Computed values

crystal	symmetry	system	functional	remark	result
iridium interstitial in amorphous SiOCN with 11% hydrogen	-	charge 0, mean over cells' lowest sites	DFT-r2SCAN	the glass is a bond-switching model	Bader effective charge of Ir, positive for electron loss -0.61 e; M_tot 1 μ_B
zirconium disilicide (ZrSi₂)	Cmcm	vacancy-assisted iridium migration, on Si's site, paired with a vacancy of Si, axes c < a < b	DFT-r2SCAN	-	q_Bader(Ir) at the transition state -1.88 e; local magnetic moment on Ir in the transition state 0 μ_B; transition-state relaxation volume 0.3 Å3; minimum Ir-Si distance at the transition state 2.31 Å; minimum Ir-Zr distance at the transition state 2.78 Å
Ir(111), with a quarter layer of O in fcc hollows (2×2)	-	Ir atom (bonded to 9 C) of intact adsorbed (1,5-cyclooctadiene)(ethylcyclopentadienyl)iridium, coverage 0.98 per nm²	r2SCAN on r2SCAN+rVV10 geometries	-	Bader effective charge of iridium in the ground state 0.55 e; Q_Bader of Ir (final state, incl. core-hole charge) 0.42 e; Bader electrons gained by the adsorbate upon core-hole creation (overestimates the charge transfer) 0.57
TaN	P-62m	Ir migration by the interstitial mechanism	DFT-r2SCAN	-	q_Bader(Ir) at the transition state -0.59 e; local magnetic moment on Ir in the transition state 0 μ_B; transition-state relaxation volume 20.7 Å3; minimum Ir-N distance at the transition state 1.94 Å; minimum Ir-Ta distance at the transition state 2.22 Å